Simulation summary

| Formula | Space group | System | Method | Remark | Surface energy per unit area [J/m²] |
|---|---|---|---|---|---|
| KRhSe2 | #160 | (11-20) surface, d_slab = 5.7 Å | WC | doubtful: it includes the strain energy of another functional's geometry | 0.74 |
| TiMo3Ga2C2 | #156 | (11-20) surface, d_slab = 6.1 Å | r²SCAN+D3(BJ)-ATM | doubtful: it includes the strain energy of another functional's geometry | 2.69 |
| NaIrS2 | P-3m1 | (10-10) surface, 12.6 Å film | SCAN | doubtful: it includes the strain energy of another functional's geometry | 0.93 |
| Zr4NiCu | I422 | (100) surface, 13.1 Å film | EAM (force field) | - | 2.14 |